First-principles data

Crystal & Space group & Case & Functional & Remark & Result \\
\hline
Mg4Au3Cu & R-3m & Pd substituting for Au (14-fold site), 1 in 12 & GGA-PBEsol & - & density of states within about 0.4 eV of the Fermi level 0.278 states/eV per atom \\
monoclinic Co$_2$Ni$_4$CuPt$_3$ & C2, No. 5 & - & r²SCAN & - & density of states within about 0.4 eV of the Fermi level 0.911 states/eV per atom; spin polarisation near the Fermi level -64.05 %; largest spin moment on one atom 2.089 μB; energy of mixing from CoNi2Cu2 and CoNi2Pt2 in the Imm2 structure -10.22 meV/atom \\
orthorhombic Hf$_3$ZrRu$_4$ & Pmmm, No. 47 & neutral $\mathrm{H_{i}}$ center, 32-atom cell & HSE & - & density of states within about 0.4 eV of the Fermi level 0.213 states/eV per atom \\
rhombohedral CaCu$_3$S$_3$ & R$\bar{3}$, No. 148 & - & r2SCAN+SOC & - & density of states within about 0.4 eV of the Fermi level 0.633 states/eV per atom \\
tetragonal PdTeI & P4$_2$/mmc, No. 131 & $\mathrm{Co_{Pd}}$ center, 1 in 8 & HSE & - & density of states within about 0.4 eV of the Fermi level 0.151 states/eV per atom \\
LaYbO3 & Pnma & neutral Yb vacancy, 40-atom cell & GGA-PBEsol & doubtful & density of states within about 0.4 eV of the Fermi level 1.841 states/eV per atom \\
tetragonal V$_3$Au$_2$ & I4/mmm, No. 139 & neutral vanadium antisite on the gold site, 25-atom cell & rVV10 & - & density of states within about 0.4 eV of the Fermi level 0.958 states/eV per atom; spin polarisation near the Fermi level -0.86 %; net spin moment of the cell 2.023 μB; largest spin moment on one atom 1.410 μB \\
rhombohedral HfTa$_2$NbC$_4$ & R3m, No. 160 & $\mathrm{Pb_{Hf}}$ center, 1 in 4 & WC & - & density of states within about 0.4 eV of the Fermi level 0.327 states/eV per atom \\
CrB-type NbB & Cmcm & - & AM05 & - & density of states within about 0.4 eV of the Fermi level 0.249 states/eV per atom \\
Ni9Sn2Sb & P4/mmm & Au substituting for Ni (site 4 of 4), 1 in 36 & GGA-PBEsol & - & density of states within about 0.4 eV of the Fermi level 0.606 states/eV per atom \\
rhombohedral Co$_4$Ni$_2$Al$_9$ & R3, No. 146 & - & GGA-PBEsol & - & density of states within about 0.4 eV of the Fermi level 0.625 states/eV per atom; energy of mixing from Co2Al3 and Ni2Al3 in the P-3m1 structure -2.772 meV/atom \\
monoclinic Ti$_4$Si$_3$Ge & P2/m, No. 10 & - & GGA-PBEsol & - & density of states within about 0.4 eV of the Fermi level 0.584 states/eV per atom; shear modulus (Hill average) 58.63 GPa; Young's modulus (Hill average) 153.6 GPa; Poisson's ratio (Hill average) 0.310 \\
tetragonal TaNb$_{14}$Sb & P4/mmm, No. 123 & - & GGA-PBEsol & - & density of states within about 0.4 eV of the Fermi level 1.155 states/eV per atom \\
β-Nb$_2$C & - & $\mathrm{B_{C}}$ center (site 1 of 2), 16.7% B & HISS & - & density of states within about 0.4 eV of the Fermi level 0.354 states/eV per atom \\
tetragonal HfRh$_4$Zn$_2$Si & P4/mmm, No. 123 & $\mathrm{Sb_{Si}}$ center, 1 in 4 & optPBE-vdW & - & density of states within about 0.4 eV of the Fermi level 0.286 states/eV per atom \\
monoclinic In$_6$NSb$_3$As$_2$ & Cm, No. 8 & - & HSE & - & density of states within about 0.4 eV of the Fermi level 0.072 states/eV per atom \\
LaZrSi & P4/nmm & Ta substituting for Zr, 1 in 8 & GGA-PBEsol & - & density of states within about 0.4 eV of the Fermi level 1.099 states/eV per atom \\
monoclinic Ni$_3$Bi$_2$Se$_2$ & C2/m, No. 12 & $\mathrm{Pd_{Ni}}$ center (site 1 of 3), 1 in 12 & AM05 & - & density of states within about 0.4 eV of the Fermi level 0.383 states/eV per atom \\
tetragonal Pt$_6$AgSn & P4/mmm, No. 123 & $\mathrm{Li_{Ag}}$ center, 1 in 4 & r²SCAN & - & density of states within about 0.4 eV of the Fermi level 0.782 states/eV per atom \\
tetragonal BaMg$_2$AuAg & I4mm, No. 107 & $\mathrm{Y_{Ba}}$ center, 1 in 5 & GGA-PBEsol & - & density of states within about 0.4 eV of the Fermi level 0.538 states/eV per atom \\
rhombohedral VIn$_3$Ga & R$\bar{3}$m, No. 166 & - & GGA-PBEsol & - & density of states within about 0.4 eV of the Fermi level 0.786 states/eV per atom; spin polarisation near the Fermi level -22.63 %; largest spin moment on one atom 0.658 μB; energy of mixing from VGa4 and VIn4 in the Im-3m structure 10.49 meV/atom \\
hexagonal Zr$_4$InC$_2$Se & P$\bar{6}$m2, No. 187 & neutral $\mathrm{V_{Zr}}$ center (site 2 of 2), 32-atom cell & r2SCAN+SOC & - & density of states within about 0.4 eV of the Fermi level 0.350 states/eV per atom \\
triclinic NbMoS$_2$Se$_2$ & P$\bar{1}$, No. 2 & - & HSE & - & density of states within about 0.4 eV of the Fermi level 0.362 states/eV per atom \\
monoclinic MgTi$_5$Ni$_6$ & C2/m, No. 12 & neutral $\mathrm{V_{Ti}}$ center (site 1 of 3), 24-atom cell & HSE & - & density of states within about 0.4 eV of the Fermi level 0.555 states/eV per atom \\
CsCl-type NiAl & - & $\mathrm{Ta_{Ni}}$ center, 1 in 16 & GGA-PBEsol & - & density of states within about 0.4 eV of the Fermi level 0.534 states/eV per atom \\
orthorhombic CaCuSn & Pnma, No. 62 & neutral $\mathrm{Ca_{i}}$ center, 24-atom cell & HISS & - & density of states within about 0.4 eV of the Fermi level 0.344 states/eV per atom \\
monoclinic Si$_6$CGe$_5$ & Pm, No. 6 & $\mathrm{H_{Ge}}$ center (site 2 of 5), 1 in 20 & GGA-PBEsol & doubtful: this method may have relaxed the cell to another structure than the given one & density of states within about 0.4 eV of the Fermi level 0.172 states/eV per atom \\
orthorhombic MnFePtNi$_9$ & Amm2, No. 38 & - & GGA-PBEsol & - & density of states within about 0.4 eV of the Fermi level 1.214 states/eV per atom; spin polarisation near the Fermi level -30.96 %; largest spin moment on one atom 3.194 μB; energy of mixing from Fe2PtNi9 and Mn2PtNi9 in the Cmmm structure 0.225 meV/atom \\
tetragonal Ga$_5$AlSn & P4/mmm, No. 123 & $\mathrm{Pb_{Sn}}$ center, 1 in 4 & r2SCAN-L & - & density of states within about 0.4 eV of the Fermi level 0.386 states/eV per atom \\
L12 NbRu$_3$ & - & - & rVV10 & - & density of states within about 0.4 eV of the Fermi level 1.124 states/eV per atom \\
tetragonal TiAu & P4/mmm, No. 123 & - & GGA-PBEsol & - & density of states within about 0.4 eV of the Fermi level 1.201 states/eV per atom \\
Co3AuSb12 & R-3 & neutral Sb vacancy (next to 2 Co), 32-atom cell & r²SCAN & - & density of states within about 0.4 eV of the Fermi level 0.340 states/eV per atom \\